First-principles data

## ordered Ge0.2Si0.8(001) surface (No. 141), 6.8 Å film, hydrogen-capped
HSE06 results
distance between the slab's top and bottom atomic planes, not counting H: 5.444 Å
d_min (non-H atoms only): 2.345 Å

## SiGe (P-6m2), (0001) surface, 19.3 Å film, hydrogen-capped
r2SCAN results
distance between the slab's top and bottom atomic planes, not counting H: 16.83 Å
d_min (non-H atoms only): 2.364 Å